First-principles data

When an In atom (bonded to 5 O at 2.05 to 2.15 Å; 2.3 Å from the defect's centre; 2.1 Å into the amorphous InGaZn4O7 from the interface) at an O vacancy (charge +2; 1.4 Å into the amorphous InGaZn4O7 from the interface) in a stack of amorphous Al2O3 on amorphous InGaZn4O7 is calculated with DFT-HSE06 (remark: one small model of the interface), the ground-state IAO charge of In is 1.17 e.

When an In atom (bonded to 5 O at 2.06 to 2.22 Å and 1 Cl at 2.45 Å; bonded to the added Cl; 4.0 Å into the bixbyite In2O3 from the interface) at an O vacancy with added Cl (charge +1; 2.5 Å into the bixbyite In2O3 from the interface) in a stack of a-Al2O3/bixbyite In2O3(001) is calculated with DFT-HSE06 (remark: one small model of the interface; includes a wider rearrangement of the stack), the ground-state IAO charge of In is 1.16 e.